DFT results

cluster of 2 Zn atoms on Si(111) with each top Si atom bonded to one CH3, before reaction with the surface; r2SCAN+rVV10 (remark: this method missed its lab check); relative energy of the upright or heaped isomer with respect to the flat-lying isomer 0.11 eV
amorphous In-Ga oxide (In:Ga = 1:5), O atom (neighbours Ga at 1.88 Å (which has 4 O), Ga at 1.90 Å (4 O), Ga at 1.93 Å (4 O); 3.81 Å from the defect) at an O vacancy (charge +2; the missing O was bonded to 3 Ga; nearest metals Ga at 1.7 Å, Ga at 2.1 Å, Ga at 2.2 Å, Ga at 2.5 Å and Ga at 3.3 Å); r2SCAN ΔSCF (remark: not checked against measurements; a learned potential made the glass; without the cell's charged background, about 0.2 eV higher per unit of positive charge); XPS chemical shift ΔEb of the O 1s level relative to its mean in the defect-free film 0.79 eV
a-InGaZnO (In:Ga:Zn = 3:2:1), O atom (bonded to 2 In and 1 Ga; 3.38 Å from the defect) at interstitial H (charge -1; as H on metal; nearest metals In at 1.8 Å, In at 2.2 Å, Ga at 3.0 Å, Zn at 3.6 Å and In at 3.7 Å); r²SCAN (remark: such values missed their lab check; a learned potential made the glass; usually not the lowest form at this charge; includes a lasting rearrangement of the glass); ¹⁷O C_Q 5.23 MHz; EFG asymmetry parameter η 0.88
clean iridium (111) surface, ordered monolayer of the thiol C2H6S (R-SH → RS* + ½ H2, R = ethyl); r2SCAN+rVV10 on rev-vdW-DF2 geometries (remark: not checked against measurements; a thicker slab probably binds a little more strongly; a small difference, which magnifies errors); reaction energy per additional molecule as coverage goes from 3.93 to 4.49 nm⁻² (negative if favourable) -1.7 eV; reaction energy per additional molecule as coverage goes from 4.49 to 5.24 nm⁻² (negative if favourable) -1.3 eV
zb-ZnS:Cd with Cd on 25% of cation sites, relaxed lattice parameters and positions (zero stress), one Zn36Cd12S48 SQS, no configurational averaging; r²SCAN (remark: not checked against measurements); a-axis length 5.509 Å
amorphous In-Zn oxide (In:Zn = 1:5), Zn atom (bonded to 4 O; 2.72 Å from the defect) at interstitial H (charge +1; as a hydroxyl; nearest metals Zn at 2.3 Å, Zn at 2.3 Å, Zn at 2.6 Å, Zn at 2.6 Å and Zn at 2.7 Å); LAK on r2SCAN geometries (remark: such values missed their lab check; a learned potential made the glass); ⁶⁷Zn quadrupole coupling C_Q (eQV_zz/h) 19.3 MHz
a (100) superlattice of anatase TiO2 and SiO2, 2 and 1 cation planes in turn, stress-free, space group P1, the ideal anatase cell's axes, single domain at 0 K and fixed strain; r2SCAN+rVV10 with PBEsol's Born charges and ε∞ (remark: this method missed its lab check); out-of-plane dielectric constant between fields of ±1 MV/cm 26.9; out-of-plane induced polarization at a field of 1 MV/cm, stiffer sense 2.29 μC cm⁻²; U at 1 MV/cm along the stacking direction, stiffer polarity 1.14 J/cm³; ΔP(1 MV/cm) normal to the layers, softer sense 2.30 μC cm⁻²; energy density stored at 1 MV/cm normal to the layers, in the softer sense 1.15 J/cm³
F diffusion along the Si-terminated 3C-SiC(111)/Cu(111) coincidence interface, lattices matched 13:9 by surface cells, in-plane rotation 13.9°, SiC lattice strained to fit by -1.4% and -1.4%; GGA-PBEsol (remark: the same calculation in r2SCAN missed its lab check; an idealized interface); segregation energy from the Cu lattice interior, most stable bulk site as reference (negative = stable segregation) -2.19 eV
a Si vacancy with added H near the interface of nitrided SiO2 on 4H-SiC(11-20), 2.2 Å into the 4H-SiC from interface 1; r²SCAN (remark: one site in one model; the defect moves or rebonds away from this site; the passivant doesn't stay bonded at the defect; its rebonding leaves an atom further out short of a bond; its depth differs with its charge; not checked against measurements); binding energy with respect to free atomic hydrogen (positive when bound) for EF at the valence band edge of 4H-SiC 2.77 eV
amorphous In-Ga-Zn oxide (In:Ga:Zn = 3:1:2), O atom (bonded to 2 In, 1 Ga and 1 Zn; 2.53 Å from the defect) at an O vacancy holding one H (charge +1; as H on metal; the missing O was bonded to 3 In and 1 Ga; nearest metals Ga at 1.9 Å, In at 2.2 Å, In at 2.3 Å, In at 2.7 Å and Zn at 3.0 Å); LAK on r2SCAN geometries (remark: such values missed their lab check; a learned potential made the glass); ¹⁷O C_Q 4.09 MHz
the gas-phase ligand exchange NbHF4 + SiH4 → NbH2F3 + SiH3F; PBE0-D3(BJ)//ωB97X-D3(BJ) (remark: not checked against measurements); ΔHr(T = 298 K) 53.4 kJ mol⁻¹
initially bare Al(100), then modified (added F: 9.4 per nm²), recoil ejection of F from the surface, kick along the outward normal to the F atom, which has 1 F-Al bond to the surface and is outermost, 1.27 nm² cell at 0 K; RPBE on r2SCAN geometries (remark: the same calculation in r2SCAN missed its lab check on differences between elements' cohesive energies); ΔE for removal of neutral F to infinity (all atoms frozen) 6.85 eV
zircon-type hafnium orthosilicate, Ti-on-Hf substitution (Ti_Hf), charge +1, spin 1/2, about C1 symmetry, nucleus: O with 1 Si at 1.67 Å and 1 Hf at 2.13 Å, with the most spin; HSE; ¹⁷O hyperfine coupling (Axx + Ayy + Azz)/3 -51.3 MHz; anisotropic part b of the ¹⁷O hyperfine interaction (A∥ = a_iso + 2b) -105 MHz; nuclear quadrupole coupling constant of ¹⁷O -11.4 MHz; EFG asymmetry parameter η 0.70; spin-up minus spin-down electron count in the atom's Voronoi cell 0.667 electrons; PAW-sphere s spin population of the atom 0.011 electrons
amorphous Ga-Zn oxide (Ga:Zn = 1:1), Ga atom (neighbours O at 1.83, 1.83, 1.84 and 1.85 Å; nearest metal Ga at 3.02 Å), defect-free, quenched sample 5; LAK ΔSCF on r2SCAN geometries (remark: not checked against measurements; a learned potential made the glass); XPS chemical shift ΔEb of the Ga 2p level relative to its mean in the defect-free film -0.27 eV
aqueous cleavage of the Si-O bond of Si(OH)3-OH by water (helped by H2PO4⁻), explicit solvation by 3 further H2O, 1 mol dm⁻³ etchant, by an associative mechanism; ωB97M-V/SMD//B3LYP-D4 (remark: this method missed its lab check); ΔE_elec of the product complex vs. separated reactants -51.1 kJ mol⁻¹
nickel monosilicide (NiSi) (Pnma, No. 62), pair of substitutional As on the Si site and off-centre substitutional O on the Ni site, MnP-type, 96-site supercell, pair separation 2.91 Å, lattice-site separation 2.26 Å, no common host neighbors, O coordinated by 3 Si; r²SCAN (remark: not checked against measurements; may include binding to the vacancy beside O); Eb (positive if bound) 0.531 eV
niobium nitride (Nb4N3) (I4/mmm, No. 139), V solute, element-rich limits at μi = μi(pure element) or where a vacancy formation energy reaches zero, other compounds neglected; optB86b-vdW on r2SCAN geometries (remark: the same calculation in r2SCAN missed its lab check); activation energy for Nb-vacancy-mediated diffusion at equilibrium under Nb-rich conditions, referenced to the most stable site 5.17 eV; N-rich equilibrium activation enthalpy of diffusion via V_Nb, with its most stable site as the zero of energy 3.16 eV
single iron adatom at an A-type step, with its square microfacet, on Hf(0001); GGA-PBEsol (remark: the same calculation in r2SCAN+rVV10 missed its lab check on metal adatoms; functionals disagree on its spin); step-foot adsorption energy, E_ads = E(slab+atom) − E(slab) − E(atom) -5.810 eV
free-standing monolayer 2H-WSe2 with S replacing Se next to a vacancy of Se in the opposite Se plane; rev-vdW-DF2 (remark: not checked against measurements); pairing energy for neutral defects (> 0 is attractive) 0.07 eV
zircon (ZrSiO4), C interstitial (C_i); HSE (remark: a lower state may be missing; this method missed its lab check); most positive stable charge state 4 e; lowest stable defect charge state -2 e
β-silicon nitride (P63/m, No. 176), defect pair of a Ge-on-Si substitution and a B-on-Si substitution (Ge_Si–B_Si), charge 0, spin 1/2, about Cs symmetry, nucleus: Ge with 4 N at 1.81 to 1.89 Å, part of the defect, 1.89 Å from the atom with the most spin; PBEsol on HSE06 geometries; e²qQ/h of ⁷³Ge 11.9 MHz; spin-up minus spin-down electron count in the atom's Voronoi cell -0.002 electrons
rhodium metal (Rh) (Fm-3m, No. 225), (111) cleavage through a layer of substitutional Mo on Rh sites, molybdenum sheet concentration 4.0/nm², equivalent to 1 in every 4 primitive planar cells, neutral supercell, split at an interlayer distance of 2.19 Å; r2SCAN+rVV10 on r2SCAN geometries (remark: the same calculation in r2SCAN missed its lab check; r2SCAN probably overstates the clean faces' magnetism); segregation energy per Mo atom from the bulk to the relaxed fracture surface (negative for an embrittler) 0.42 eV; relative change in relaxed W_sep vs. the pure crystal 5.1 %
protolysis of Rh(C4H6)Cp with CH3SH in the gas phase, yielding Rh(CH2CHCHCH2)(CH3S) + CpH; PBE0-D3(BJ)//ωB97X-D3(BJ) (remark: the same calculation in ωB97M-V missed its lab check on transition metals' reaction enthalpies); ΔHr(T = 298 K) 121.0 kJ mol⁻¹
addition reaction MoO2Cl2 + GeH4 → Mo(GeH3O)(OH)Cl2 in the gas phase; transition-state theory with Eckart tunneling on r2SCAN-D4//ωB97X-D3(BJ) (remark: not checked against measurements; needs a change of spin, so may be far slower; may be far slower at low pressure; a path in another spin may be far faster); log10 k (k in cm³ molecule⁻¹ s⁻¹, 100 °C, singlet path, high-pressure limit) -34.8; log10 k (k in cm³ molecule⁻¹ s⁻¹, 200 °C, singlet path, high-pressure limit) -30.3; log10 k (k in cm³ molecule⁻¹ s⁻¹, 300 °C, singlet path, high-pressure limit) -27.3; log10 k (k in cm³ molecule⁻¹ s⁻¹, 400 °C, singlet path, high-pressure limit) -25.2